Task: estimate the r²SCAN result for Ag1 Pt2 Se4 (#10).
Answer: gap slope with pressure 13.1 meV/GPa, theoretical gap slope with log volume -1.00 eV, theoretical least direct gap slope with log volume -2.00 eV and hydrostatic bulk modulus 75.9 GPa

Q: What does r²SCAN give for Mo1 N3 Y1 (#11)?
A: The electron mass (along b) is 0.43 m_e, the electron mass (at 6° from [10−1]) is 0.68 m_e and the electron mass (at 13° from [101]) is 1.4 m_e.